| Crystal | Symmetry | System | Method | Remark | Result |
|---|---|---|---|---|---|
| RbCsHCl | R3m | - | r2SCAN | - | mean electronic relative permittivity 2.482; long-wavelength refractive index (mean over directions) 1.576; birefringence (extraordinary less ordinary index) 0.004 |
| ZnHgCdMgSe<sub>4</sub> | Pm | - | PBEsol | doubtful | mean electronic relative permittivity 7.976; long-wavelength refractive index (mean over directions) 2.824 |
| Cd2Zn2S3Se | Cmm2 | +3.6% uniaxial strain along [010], other dimensions held | PBEsol | doubtful | mean electronic relative permittivity 6.733; long-wavelength refractive index (mean over directions) 2.595 |
| RbNaCa2P2 | P4mm | - | r2SCAN | - | mean electronic relative permittivity 5.349; long-wavelength refractive index (mean over directions) 2.313 |